Calculated properties

HfSeH₂ (space group R3m), (0001) biaxial strain, ε = -0.75% / GGA-PBEsol / cell volume per atom 11 Å³/atom